First-principles data

orthorhombic Hf0.5Zr0.5O2(100) on amorphous SiO2, O atom (bonded to 2 Hf at 2.05 to 2.13 Å and 1 Zr at 2.13 Å; 2.7 Å from the defect's centre; 5.6 Å into the orthorhombic Hf0.5Zr0.5O2 from the interface) at an O vacancy (charge 0; 3.0 Å into the orthorhombic Hf0.5Zr0.5O2 from the interface) in a stack | PBEsol ΔSCF on HSE06 geometries (remark: atoms' shifts narrowly missed their lab check; one small model of the interface; the alloy is an ordered stand-in) | core-level O 1s binding-energy shift (relative to the same atom without the defect): 0.04 eV | initial-state part of the O 1s shift (relative to the same atom without the defect): 0.19 eV | final-state (screening) part of the O 1s shift (relative to the same atom without the defect): -0.15 eV
diamond cubic Si (Fd-3m), B on Si's site next to interstitial Fe, charge +1, spin 2, about Cs symmetry, nucleus: Si with 1 B at 2.14 Å, 3 Si at 2.37 to 2.45 Å and 1 Fe at 2.64 Å, 2.64 Å from the atom with the most spin | r2SCAN on HSE06 geometries (remark: the isotropic part lacks core polarization) | isotropic ²⁹Si hyperfine coupling a: -4.18 MHz | axial ²⁹Si hyperfine coupling b (A∥ = a + 2b): -0.62 MHz
NiSi2 (Fm-3m), Ge on Si's site | DFT (r2SCAN) (remark: not checked against measurements) | relaxation volume: 3.5 Å³ | slope of the formation energy with tensile biaxial strain in the (001) plane: -22 meV/% | slope of the formation energy with tensile strain under uniaxial stress along [100]: -6 meV/%
Ti-substituted GaN in the zinc blende structure, 18.8% of cation sites, charge-balanced by empty cation sites (6.25% of cation sites), zero stress, one Ga36Ti9N48 special quasirandom structure (SQS) | DFT (r2SCAN) (remark: not checked against measurements) | lattice constant a: 4.523 Å
gaseous MoO(N(SiH3)2)(OH)Br2 | ωB97X-D3(BJ) | dipole moment: 2.74 D
a 6-atom Mo cluster on Ru(0001), with a quarter layer of O in hcp hollows (2×2), unreacted with the surface | r2SCAN+rVV10 (remark: this method missed its lab check; a larger cell may hold a lower, longer shape; rests on an intact structure that is metastable against reacting with the surface; the slab's magnetism may be an artefact; the heaped form may be barely stable, or a saddle) | energy of the heaped or upright form less the flat-lying form: 0.77 eV
the gas-phase dissociative electron attachment e⁻ + Hf(NMe2)(OH)2 → Hf(NMe2)(OH) + OH⁻ | PBE0-D3(BJ)//ωB97X-D3(BJ) (remark: not checked against measurements) | thermochemical threshold energy at 0 K: 3.92 eV
the gas-phase dissociation Ti(NMe2)(OH)2⁻ → Ti(NMe2)(OH)⁻ + OH | ωB97M-V//ωB97X-D3(BJ) (remark: not checked against measurements; a ground state's spin is unsure) | dissociation energy at 0 K: 4.89 eV
insertion reaction ZrF4 + SiH2 → Zr(SiH2F)F3 in the gas phase | transition-state theory with Eckart tunneling on CCSD(T)//ωB97X-D3(BJ) (remark: the same calculation in ωB97M-V missed its lab check on rates; in ωB97M-V at 300 °C it's limited by collisions, so only an upper bound; overstated, as the saddle lies below the reactants; may be far slower at low pressure; its basis overbinds saddles with such heavy atoms, so the barrier is probably too low) | log10 of the rate constant in cm³ molecule⁻¹ s⁻¹ (100 °C, high-pressure limit): -9.4 | log10 of the rate constant in cm³ molecule⁻¹ s⁻¹ (200 °C, high-pressure limit): -9.3 | log10 of the rate constant in cm³ molecule⁻¹ s⁻¹ (300 °C, high-pressure limit): -9.3 | log10 of the rate constant in cm³ molecule⁻¹ s⁻¹ (400 °C, high-pressure limit): -9.2
substitutional hydrogen on an oxygen site (H_O) in amorphous InGaZnO4, site average | r2SCAN + transition-state theory (remark: a learned potential made the glass; not checked against measurements; in r2SCAN it would probably ionise first at some sites) | log10 of the lowest-barrier hop's rate per second (charge +1, H moves among the metals, at 100 °C): -11.6 | log10 of the lowest-barrier hop's rate per second (charge +1, H moves among the metals, at 250 °C): -4.5 | log10 of the lowest-barrier hop's rate per second (charge +1, H moves among the metals, at 400 °C): -0.5
zirconium(III) nitride (ZrN) (#225), Ni interstitial migration | DFT (r2SCAN) | Bader charge of Ni (at the transition state): -0.09 e | magnetic moment of Ni (at the transition state): 0.0 μB | relaxation volume (at the transition state): 16.7 Å³ | shortest Ni-N distance (at the transition state): 1.83 Å | shortest Ni-Zr distance (at the transition state): 2.14 Å
reaction Mo(N(CH3)2)4(g) + 3 (CH3)3CNH2(g) → Mo(s) + 3 CH3C(CH2)CH3(g) + HN(CH3)2(g) + 6 HCN(g) + 10 H2(g) | CCSD(T) with measured sublimation enthalpies | reaction enthalpy at 298 K: 9.94 eV
titanium monoaluminide (TiAl) (#123), freestanding 3.05 nm thick membrane with (001) surface orientation, made, indices of the four-atom cell, 15 atomic layers, both faces Al-terminated, 300 K, current along [1-10] | PBEsol on rescaled r2SCAN geometries (remark: not checked against measurements) | ballistic conductance per width: 29.5 G₀/nm | ballistic conductance per cross-sectional area: 0.754 ×10¹⁵ S/m² | ratio to the bulk's ballistic conductance per area: 0.849 | ratio to the bulk's conductivity (at the same constant relaxation time): 0.757
beta-trisilicon tetranitride, O(N)-B(Si) complex, charge 0, Cs symmetry, local vibrational mode: the only one, mainly a stretch of N-B | PBEsol at r2SCAN's lattice (remark: may lie within the host's longitudinal optical band) | harmonic wavenumber: 1161 cm-1
hcp Ru(0001) / D513 Cu2Al3(11-20) junction, from bottom to top, interface supercell of 11:2 surface cells, strain no more than 2%, close-packed rows 1° off those of the crystal before | RPBE (remark: the same calculation in r2SCAN missed its lab check; an idealized interface) | work of adhesion (between the lower Ru and the upper Cu2Al3): 3.19 J/m²
wurtzite beryllium monoxide, P(Be) | DD-RSH-CAM | highest stable charge: 3 e | lowest stable charge: -3 e
rutile-phase TiO2 containing 1 Y in place of Ti and 1 F in place of O per 16 formula units, lowest-energy configuration found, relaxed to zero stress, space group Cm, parent rutile axes with a ≤ b | DFT (PBEsol) (remark: the same calculation in r2SCAN+rVV10 missed its lab check; the rutile cell can't hold a distortion that may lower it; functionals disagree on how polar it is; the cell is polar, so this may be a frozen ferroelectric's response; undoped rutile TiO2 comes out much too soft) | soft-mode frequency along a: 30 cm-1 | soft-mode frequency along b: 30 cm-1 | soft-mode frequency along c: 30 cm-1 | soft-mode share of the ionic permittivity along a: 0.51 | soft-mode share of the ionic permittivity along b: 0.51 | soft-mode share of the ionic permittivity along c: 0.54
gas-phase dissociative ionization e⁻ + GaMe2(NHMe) → GaMe(NHMe)⁺ + CH3 + 2 e⁻ | ωB97M-V//ωB97X-D3(BJ) (remark: not checked against measurements) | thermochemical threshold energy at 0 K: 9.43 eV
O2 molecule at an interstitial site in amorphous InGaZnO with an In:Ga:Zn ratio of 3:2:1, charge 0, as a triplet O2 molecule, with O bonded to no metal, and O bonded to In at 2.39 Å | DFT (r2SCAN) (remark: a learned potential made the glass) | O-O bond length: 1.226 Å | highest harmonic wavenumber of the defect's atoms, with the host held: 1444 cm-1 | mean Bader charge of that O: -0.11 e
gas-phase reaction Ir(CH2CHCH2)(CO)3 → Ir(CH2CHCH2)(CO)2 + CO | ωB97M(2)//PBE0-D3(BJ) (remark: not checked against measurements) | reaction enthalpy at 298 K: 76.0 kJ/mol
gas-phase DEA channel NCl3 + e⁻ → NCl2⁻ (as loosely bound fragments) + Cl | r2SCAN-D4//ωB97X-D3(BJ) (remark: not checked against measurements) | thermochemical threshold energy at 0 K: -0.83 eV
amorphous SiO2 surface at a coverage of 4.1 OH per nm², C atom (in a molecule with no bond to the surface; bonded to 3 H and C; 3.2 Å above the adsorbate-free surface's top heavy atom; one of 2 alike) of intact adsorbed GaEt3, adsorbate coverage of 0.69 per nm² | HSE06 ΔSCF on r2SCAN+rVV10 geometries (remark: not checked against measurements; one small patch, and a learned potential made the glass; the surface is metastable, as it has a lower form) | core-level C 1s binding-energy shift (relative to C bonded to 3 H and C in gaseous GaEt3): -1.04 eV
CHCC on the Si-terminated (10-12) surface of NbSi2 | rev-vdW-DF2 (remark: the surface itself rearranges) | shortest bond from adsorbate C to surface Si: 1.82 Å | shortest bond from adsorbate C to surface Nb: 2.26 Å | longest C-C bond length within the adsorbate: 1.39 Å | C-H bond length within the adsorbate: 1.10 Å
freestanding (110)-oriented cubic Fm-3m HfO2 thin film with a thickness of 8 cation layers, 3 H2O adsorbed on each surface per 36 Å² cell | r2SCAN+rVV10 (remark: not checked against measurements; the film left that phase as it relaxed, and what it became depends on the search; some molecules are loosely bound and turn easily; sensitive to the arrangement of H) | magnitude of the difference between its faces' vacuum levels: 1.42 eV
monoclinic gallium sesquioxide, Cu(Ga), charge +1, spin 3/2, on the Ga site with 6 O at a mean 2.00 Å, about Cs symmetry, nucleus: O with 2 Ga at 1.93 Å and 1 Cu at 2.03 Å, 2.03 Å from the atom with the most spin | hybrid DFT (HSE06) | principal ¹⁷O hyperfine value (smallest in size): -4.91 MHz | principal ¹⁷O hyperfine value (middle in size): -18.2 MHz | principal ¹⁷O hyperfine value (largest in size): -101 MHz | core-polarization part of the isotropic ¹⁷O hyperfine coupling: 30.8 MHz
diamond (carbon), vanadium on a lattice site, off-centre V configuration with q = +1, phonon–electron scattering omitted | PBEsol (partly with r2SCAN force constants) + T-matrix and Boltzmann transport (remark: the same calculation in r2SCAN missed its lab check on dopants that give free carriers; from a small supercell, whose images affect the defect strongly) | threshold defect concentration (lowering the lattice thermal conductivity at 300 K by 10%): 1.3e+18 cm⁻³ | threshold defect concentration (lowering the lattice thermal conductivity at 300 K by 50%): 2e+19 cm⁻³
amorphous indium gallium zinc oxide with an atomic ratio of In:Ga:Zn = 2:1:2, In atom (with a share of the trapped electrons; neighbours O at 2.20, 2.24, 2.24, 2.32 and 2.39 Å; nearest metal Zn at 2.87 Å; 1.86 Å from the defect) at an O vacancy (charge 0; the missing O was bonded to 2 In, 1 Ga and 1 Zn; nearest metals Zn at 1.5 Å, In at 1.9 Å, Ga at 2.5 Å, In at 2.6 Å and Zn at 3.1 Å) | r2SCAN ΔSCF (remark: not checked against measurements; a learned potential made the glass) | core-level In 3d binding-energy shift (relative to its element's mean in the defect-free film): -0.13 eV
free pair of neutral gallium and bismuth atoms, lowest-lying state found, unrestricted orbitals | scalar-relativistic r2SCAN (remark: spin-contaminated, so the true ground state's may differ) | net number of unpaired spins (0.4 Å apart): 0.00 | net number of unpaired spins (0.45 Å apart): 0.00 | net number of unpaired spins (0.5 Å apart): 0.00
gaseous NH2, name: amino radical | B2GP-PLYP-D3(BJ)//ωB97X-D3(BJ) (remark: not checked against measurements) | vertical ionization energy: 12.01 eV | vertical electron affinity: 0.63 eV | adiabatic electron affinity: 0.65 eV | anion vertical detachment energy: 0.64 eV
pristine Pt(111), one impact of a neutral 14.3 eV Xe atom, approach at 45° from perpendicular, extrapolated incoming path passing two first-layer Pt atoms at 1.40 and 1.12 Å, target temperature 0 K, depth increasing inward from the highest host atom | r2SCAN molecular dynamics (remark: one trajectory, not a mean) | gain in potential energy (at 313.9 fs): 2.91 eV
Mo(NH2)(CO)* → Mo(CO)* + NH2* on the Mo/N-terminated β-Mo2N(001) surface | harmonic transition-state theory on r2SCAN+rVV10//rev-vdW-DF2 (remark: the same calculation in rev-vdW-DF2 missed its lab check on barriers) | log10 of the forward rate constant in s⁻¹ (200 °C): 1.2 | log10 of the forward rate constant in s⁻¹ (300 °C): 3.3 | log10 of the forward rate constant in s⁻¹ (400 °C): 4.8 | log10 of the backward rate constant in s⁻¹ (300 °C, per site at unit coverages): 10.0
In-doped 4H-SiC (P6₃mc, 3.0×10²¹ cm⁻³, 6.25% of C sites substituted), r2SCAN cell dimensions of the dopant-free crystal, periodic neutral dopants, h site 4-fold coordinated by Si, local point group 3m, spin-orbit effects excluded | DFT (r2SCAN) (remark: not checked against measurements; another form is close in energy, and other methods may prefer it) | computed mean energy of the third-lowest impurity band in the gap (above the valence band edge): 2.47 eV | computed bottom of the third-lowest impurity band in the gap (above the valence band edge): 1.97 eV | computed top of the third-lowest impurity band in the gap (above the valence band edge): 3.12 eV | filling of the third-lowest impurity band in the gap: 52 % | share on In of the third-lowest impurity band in the gap: 31 % | share on In's neighbors of the third-lowest impurity band in the gap: 26 %